Computed values

Calculations on Ba3In4Sr2 [P-3m1] with PBEsol yield a ΔEf of -0.4 eV atom⁻¹.
Calculations on a Mo_Sb center in Cu3SbTe4 [Pmn21] (site fraction 1/4) with HSE06 (remark: doubtful: it includes the strain energy of another functional's geometry) yield a substitution energy of 1.1 eV.